Crystal  Space group  Case  Method  Volume [Å³ per atom]
Ga4Co4Fe4NbTa3  P-43m, no. 215  (111) biaxial strain, ε = +1.5%  GGA-PBEsol  12.8